PbNb2CF2 [P-3m1] / r2SCAN+rVV10, for the best-conducting or the mean polarisation / lowest plasmon energy (best-conducting or mean polarization) 5.04 eV
MgHgCd intermetallic [I4mm] / r2SCAN, for the best-conducting or the mean polarisation / lowest plasmon energy (best-conducting or mean polarization) 8.37 eV
KTaTe3 [P63/mmc] / r2SCAN+rVV10, for the best-conducting or the mean polarisation / lowest plasmon energy (best-conducting or mean polarization) 15.35 eV
HfZrAsBr2 [P3m1] / r2SCAN+rVV10, for the best-conducting or the mean polarisation / lowest plasmon energy (best-conducting or mean polarization) 19.50 eV
Ca2NbON2 [P-3m1] / r2SCAN+rVV10, for the best-conducting or the mean polarisation (remark: above a zero of ε1 at 1.43 eV that is too damped to count) / lowest plasmon energy (best-conducting or mean polarization) 13.54 eV
cesium cadmium carbide Cs4CdC16 [P-3m1], wavelength: 633, thickness: 10 / PBEsol, for the best-conducting or the mean polarisation / lowest plasmon energy (best-conducting or mean polarization) 2.10 eV
thorium cobalt boride ThCoB [P4/nmm] / r2SCAN, for the best-conducting or the mean polarisation (remark: above a zero of ε1 at 3.07 eV that is too damped to count) / lowest plasmon energy (best-conducting or mean polarization) 14.16 eV
calcium platinum boride CaPt3B2 [P6/mmm] / r2SCAN, for the best-conducting or the mean polarisation / lowest plasmon energy (best-conducting or mean polarization) 3.64 eV
CaCuIn2 intermetallic [Cmcm] / r2SCAN+rVV10, for the best-conducting or the mean polarisation (remark: above a zero of ε1 at 1.29 eV that is too damped to count) / lowest plasmon energy (best-conducting or mean polarization) 11.92 eV
SrRu2Sn2 [I4/mmm], wavelength: 633, thickness: 10 / PBEsol, for the best-conducting or the mean polarisation (remark: above a zero of ε1 at 0.27 eV that is too damped to count) / lowest plasmon energy (best-conducting or mean polarization) 12.16 eV
4Hc-TaSe2 [P63mc] / r2SCAN, for the best-conducting or the mean polarisation / lowest plasmon energy (best-conducting or mean polarization) 1.04 eV
potassium niobium sulfide KNb3S6 [P6322], wavelength: 555, thickness: 200 / r2SCAN, for the best-conducting or the mean polarisation / lowest plasmon energy (best-conducting or mean polarization) 0.94 eV / ħω at interband Im ε = 1 (best-conducting or mean polarization) 2.18 eV
barium nickel copper phosphide BaNiCuP2 [I-4m2], wavelength: 633, thickness: 10 / PBEsol, for the best-conducting or the mean polarisation (remark: above a zero of ε1 at 1.69 eV that is too damped to count) / lowest plasmon energy (best-conducting or mean polarization) 12.41 eV
LiHfPd2 intermetallic [Fm-3m] / r2SCAN, for the best-conducting or the mean polarisation (remark: above a zero of ε1 at 2.09 eV that is too damped to count) / lowest plasmon energy (best-conducting or mean polarization) 11.01 eV
Na2Sr2Hg intermetallic [P4/mmm], wavelength: 633, thickness: 10 / PBEsol, for the best-conducting or the mean polarisation / lowest plasmon energy (best-conducting or mean polarization) 4.33 eV